[HSE06 hybrid DFT] interstitial O near the Al2SiO5/GaN(0001) interface, 4.6 Å from interface 2 into the amorphous Al2SiO5, N-polar (000-1) GaN/Al2SiO5, 2 Al + 1 O neighbours in charge state 0, 2 Al in charge state -2 (remark: one site in one model; includes a wider rearrangement of the stack; the defect moves or rebonds away from this site; its depth differs with its charge; this method missed its lab check): defect transition level (0/-2) above E_V of GaN = 1.23 eV, energy from the 0/-2 defect transition level up to the GaN CBM = 1.98 eV, (0/-2) charge transition level above the VBM of amorphous Al2SiO5 = 2.11 eV, E_C − E_t (0/-2, a-Al2SiO5) = 3.60 eV
[TASK] interstitial H near the SiO2/GaN(1-100) interface, distance 5.3 Å into GaN from interface 1, bonding: 1 N at q = +1, 3 Ga at q = -1 (remark: one site in one model; one charge is only metastable; its depth differs with its charge; the same calculation in HSE06 missed its lab check): defect transition level (+1/0) above E_V of GaN = 3.34 eV
[HISS] As substituting for the Si of a Si dangling bond with three N back-bonds near the interface of Si3N4 on the polar faces of GaN, N-face (000-1) GaN/a-Si3N4 interface 2, 1.0 Å into the Si3N4 (remark: one site in one model; the glass itself may hold the carrier; includes a wider rearrangement of the stack; the same calculation in HSE06 missed its lab check): defect transition level (+1/0) above E_V of GaN = 0.54 eV
[HISS] Al2O3/GaN(0001) with C_Ga near the interface, 5.9 Å into the GaN from its (0001) gallium-face interface with Al2O3 (interface 1) (remark: one site in one model; one charge is only metastable; the same calculation in HSE06 missed its lab check): defect transition level (0/-1) above E_V of GaN = 4.16 eV
[TASK] an N vacancy with added 2 H near the interface of pseudomorphic Al0.25Ga0.75N on GaN(0001), 1.6 Å into the GaN from interface 1, the Ga face, (0001), of GaN against Al0.25Ga0.75N (remark: one site in one model; the same calculation in HSE06 missed its lab check): defect transition level (+1/-1) above E_V of GaN = 2.91 eV